Calculated properties

formula & space group & theory & result \\
\hline
Sc$_{6}$IrCu$_{2}$ & Immm & r²SCAN & states at the Fermi level per eV per atom of its element (Sc 3d) 0.81; states at the Fermi level per eV per atom of its element (Ir 5d) 0.12; states at the Fermi level per eV per atom of its element (Cu 3d) 0.082 \\
Ti$_{8}$ZnSb$_{2}$ & C2/m & r²SCAN & resistivity times mean free path along worst axis 44.8 ×10⁻¹⁶ Ω m² \\